monoclinic Pd$_{5}$Ge$_{3}$ in C2/c, monoclinic by r2SCAN → net magnetization 0.00 μB/atom
tetragonal Cu$_{17}$SiP$_{9}$ in I-4m2, tetragonal by r2SCAN → net magnetization 0.00 μB/atom
Mg2Sn2As3P in C2 by r2SCAN+rVV10 → net magnetization 0.00 μB/atom
trigonal Zr$_{6}$Sn$_{16}$RuTaO$_{48}$ in P-31m, trigonal by r2SCAN → net magnetization 0.07 μB/atom